PBE+SOC gives tetragonal Ag3Se2 [P-421m, no. 113] a density of states N(E) averaged over approximately EF ± 0.2 eV of 0.868 states/eV per atom.